Simulation summary

one-shot HSE06 on r2SCAN+rVV10 orbitals and geometries gives a free-standing (101) film of 6 cation layers cut from tetragonal (P42/nmc) HfO2 (indexed on a 3.6 × 3.6 × 5.2 Å cell, bare, doped with 2 Lu for Hf and 1 O vacancy per 45 Å² cell, dopants in the second cation layer) (remark: not checked against measurements; the doped film is only metastable) a solution energy (taking up bixbyite Lu2O3 and giving off monoclinic HfO2) of -0.656 eV per Lu.